{"formula": "OH-terminated α-cristobalite SiO2(101) bearing 4.9 single Si–OH groups per square nanometer", "case": "C atom (in C9H22N3, which has no bond to the surface; bonded to 3 N) of reacted N,N'-diisopropyl-N'',N''-dimethylguanidine (turned into C9H22N3 (with H from the slab, with no bond to the surface)), adsorbed at a surface density of 0.61 × 10¹⁴ per cm²", "xc": "HSE06 ΔSCF on r2SCAN+rVV10 geometries", "remark": "its lab check passed, but had no case like this; other products may be lower", "C 1s core-electron binding energy (CEBE) from the adsorbate-free substrate's vacuum level on a scale anchored to one measured line [eV]": 294.41}